We ran DFT (r2SCAN) on Th₂Ir₂Pt₄Ga (P1̄) and found that its average volume per atom is 18.7 Å³/atom.